Simulation summary

Crystal	Space group	System	Method	Remark	Work function φ [eV]
Mg2Pt4Pd2B	-	(101) film, about 9 Å thick ({111} on the underlying cubic axes), with Cd for the outermost Mg	BEEF-vdW	-	5.2
HfTiN	C2/m	(001) face, 9.7 Å film	hybrid DFT (HSE06)	-	3.9
Zr2Co2Al	Immm	(100) face, 8.0 Å film	HSE12s	-	4.4
Cu8Ge	I4/mmm	(100) face, 7.6 Å film	vdW-DF3-opt1	-	4.8
CaZnAsCl	-	substitutional sulfur on the chlorine site (SCl) in a sheet, 1 in 8	DFT (r2SCAN)	doubtful	5.2
thorium monoantimonide	Pm-3m	(110) face, 13.5 Å film	DFT (r2SCAN)	-	3.5
Hf4AuGeN2	P-6m2	(11-20) face, 4.8 Å film	DFT-LDA	-	3.3
orthorhombic Ti3Sn	-	(110) face, 15.0 Å film	vdW-DF3-opt2	-	4.7
Ba6O5F	C2/m	(010) surface, 17.4 Å film	optB88-vdW	-	0.5
Hf3PTe3	P21/m	(010) surface, 5.7 Å film	MVS	-	4.5
CoSb2-type iridium pernitride	-	(001) face, 6.9 Å film	TASK	-	4.3
Ti2Nb5Mo	I4/mmm	(100) face, 4.6 Å film	hybrid DFT (HSE06)	-	4.3